Simulation summary

compound	symmetry	system	method	remark	γ_surf [J/m^2]
Ti2Ta2Zn	Fmmm	(100) slab, film thickness 3.5 Å	r²SCAN	-	2.18
VSiSb	P4/nmm	(100) slab, film thickness 5.3 Å	r²SCAN	-	1.54
ordered CdS0.4Se0.2Te0.4	Cm	(010) slab, film thickness 8.7 Å	MS1	doubtful: it includes the strain energy of another functional's geometry	0.26
NiCu8	I4/mmm	(001) slab, film thickness 3.6 Å	r²SCAN+rVV10	-	2.12